[PBEsol] rhombohedral LaAlO3 (R-3c), F migration by the interstitial mechanism, path: the lowest for long-range travel within one plane, charge +1 (remark: rough, as the host's stress is far from linear; depends on the cell's size; a rival form or path lies close; not checked against measurements): volume of migration, defined as +∂E_m/∂p = 1.0 Å3, slope of migration energy vs. tensile biaxial strain in the (001) plane = 46 meV/%, (∂E_m/∂ε)_min over orientations, uniaxial stress along [100], tension positive = -115 meV/%, (∂E_m/∂ε)_max over orientations, uniaxial stress along [100], tension positive = 72 meV/%
[HSE06] quartz-type germanium(IV) oxide, interstitial chromium diffusion, path: the lowest for long-range travel along one line, charge +3 (remark: a rival form or path lies close; not checked against measurements): volume of migration, defined as +∂E_m/∂p = 10.0 Å3
[HSE06] wurtzite beryllium monoxide (P63mc), interstitial tungsten diffusion, path: the lowest for long-range travel within one plane, charge +2 (remark: a rival form or path lies close; not checked against measurements): volume of migration, defined as +∂E_m/∂p = 2.5 Å3
[HSE06] monoclinic zirconium(IV) oxide (P21/c), interstitial manganese diffusion, path: the lowest for long-range travel along one line, charge +2 (remark: a change of spin could lower the barrier; a rival form or path lies close; not checked against measurements): volume of migration, defined as +∂E_m/∂p = 5.5 Å3
[r2SCAN] calcium difluoride (Fm-3m), nickel–vacancy pair moving on the calcium sublattice, path: the lowest for long-range travel, charge -2 (remark: a rival form or path lies close; not checked against measurements): volume of migration, defined as +∂E_m/∂p = 10.7 Å3
[PBEsol] zincblende indium monophosphide, interstitial hafnium diffusion, path: the lowest for long-range travel, charge +2 (remark: the same calculation in r2SCAN missed its lab check): volume of migration, defined as +∂E_m/∂p = -6.5 Å3, rate of change of the diffusion barrier with equibiaxial tensile strain in the (001) plane, lowest value over orientations = 24 meV/%, dE_m/dε for in-plane biaxial strain, (001) plane (ε > 0 in tension, max. over orientations) = 24 meV/%, (∂E_m/∂ε)_min over orientations, uniaxial stress along [110], tension positive = -16 meV/%, (∂E_m/∂ε)_max over orientations, uniaxial stress along [110], tension positive = 40 meV/%
[HSE06] cubic scandium sesquioxide, interstitial tin diffusion, path: the lowest for long-range travel, charge +4 (remark: a rival form or path lies close; not checked against measurements): volume of migration, defined as +∂E_m/∂p = 10.0 Å3, rate of change of the diffusion barrier with equibiaxial tensile strain in the (001) plane, lowest value over orientations = -210 meV/%, dE_m/dε for in-plane biaxial strain, (001) plane (ε > 0 in tension, max. over orientations) = -71 meV/%, (∂E_m/∂ε)_min over orientations, uniaxial stress along [110], tension positive = -111 meV/%, (∂E_m/∂ε)_max over orientations, uniaxial stress along [110], tension positive = 19 meV/%
[r2SCAN] BN (F-43m), Ar migration by the interstitial mechanism, path: the lowest for long-range travel, charge 0 (remark: a rival form or path lies close; not checked against measurements): volume of migration, defined as +∂E_m/∂p = 0.8 Å3, rate of change of the diffusion barrier with equibiaxial tensile strain in the (001) plane, lowest value over orientations = -145 meV/%, dE_m/dε for in-plane biaxial strain, (001) plane (ε > 0 in tension, max. over orientations) = 27 meV/%, (∂E_m/∂ε)_min over orientations, uniaxial stress along [110], tension positive = -203 meV/%, (∂E_m/∂ε)_max over orientations, uniaxial stress along [110], tension positive = 230 meV/%
[DD-r2SCAN] zinc-blende ZnS (F-43m), B migration by the interstitial mechanism, path: the lowest for long-range travel, charge +3 (remark: a rival form or path lies close; not checked against measurements): volume of migration, defined as +∂E_m/∂p = -8.0 Å3, rate of change of the diffusion barrier with equibiaxial tensile strain in the (001) plane, lowest value over orientations = 24 meV/%, dE_m/dε for in-plane biaxial strain, (001) plane (ε > 0 in tension, max. over orientations) = 36 meV/%, (∂E_m/∂ε)_min over orientations, uniaxial stress along [110], tension positive = -21 meV/%, (∂E_m/∂ε)_max over orientations, uniaxial stress along [110], tension positive = 46 meV/%
[PBEsol] metallic silver (Fm-3m), chromium–vacancy pair moving on the silver sublattice, path: the lowest for long-range travel (remark: a rival form or path lies close; this method missed its lab check): volume of migration, defined as +∂E_m/∂p = 2.9 Å3, rate of change of the diffusion barrier with equibiaxial tensile strain in the (111) plane, lowest value over orientations = -30 meV/%, dE_m/dε for in-plane biaxial strain, (111) plane (ε > 0 in tension, max. over orientations) = -18 meV/%, (∂E_m/∂ε)_min over orientations, uniaxial stress along [100], tension positive = -57 meV/%, (∂E_m/∂ε)_max over orientations, uniaxial stress along [100], tension positive = 24 meV/%
[PBEsol] WC-type tantalum(III) nitride, phosphorus–vacancy pair moving on the nitrogen sublattice, path: the lowest for long-range travel within one plane (remark: a rival form or path lies close; a doubtful electronic state; not checked against measurements): volume of migration, defined as +∂E_m/∂p = 1.1 Å3, slope of migration energy vs. tensile biaxial strain in the (001) plane = -86 meV/%, (∂E_m/∂ε)_min over orientations, uniaxial stress along [100], tension positive = -70 meV/%, (∂E_m/∂ε)_max over orientations, uniaxial stress along [100], tension positive = 50 meV/%
[HSE06] ZB gallium monoarsenide, interstitial molybdenum diffusion, path: the lowest for long-range travel, charge +2 (remark: a change of spin could lower the barrier; the same calculation in r2SCAN missed its lab check): volume of migration, defined as +∂E_m/∂p = 15.3 Å3, rate of change of the diffusion barrier with equibiaxial tensile strain in the (001) plane, lowest value over orientations = -88 meV/%, dE_m/dε for in-plane biaxial strain, (001) plane (ε > 0 in tension, max. over orientations) = -62 meV/%, (∂E_m/∂ε)_min over orientations, uniaxial stress along [110], tension positive = -47 meV/%, (∂E_m/∂ε)_max over orientations, uniaxial stress along [110], tension positive = -14 meV/%
[PBEsol] Nb (Im-3m), Ta migration by the vacancy mechanism, path: the lowest for long-range travel, on Nb's site, paired with a vacancy of Nb (remark: an unconfirmed saddle; this method missed its lab check): volume of migration, defined as +∂E_m/∂p = -0.3 Å3
[r2SCAN] CuAu-I ordered InGaAs2 (P-4m2), He migration by the interstitial mechanism, an ordered alloy, path: the lowest for long-range travel within one plane, charge 0 (remark: a rival form or path lies close; not checked against measurements): volume of migration, defined as +∂E_m/∂p = 2.2 Å3, slope of migration energy vs. tensile biaxial strain in the (001) plane = -10 meV/%, min. dE_m/dε over orientations (uniaxial stress ∥ [100], tetragonal cell, tensile ε > 0) = -21 meV/%, max. dE_m/dε over orientations (uniaxial stress ∥ [100], tetragonal cell, tensile ε > 0) = 11 meV/%